According to HSE06 + SOC, p-type conduction in SrSnF₄ in #129 has a thermoelectric power (TEP) at 300 K with doping of 1e+18 per cubic centimetre of 740 μV K⁻¹, a thermoelectric power (TEP) at 300 K with doping of 1e+19 per cubic centimetre of 542 μV K⁻¹, a thermoelectric power (TEP) at 300 K with doping of 1e+20 per cubic centimetre of 344 μV K⁻¹ and a thermoelectric power (TEP) at 300 K with doping of 1e+21 per cubic centimetre of 150 μV K⁻¹.